Simulation summary

With r²SCAN, we obtain for Ca3ZnO (space group Pm-3m) (+1% biaxial strain in the (110) plane) a density of electronic states g(E) within roughly 0.2 eV on either side of the Fermi level of 0.553 states/eV per atom, an elastic strain energy of 1.485 meV per atom and an average in-plane stress (tensile positive) of 1.077 GPa.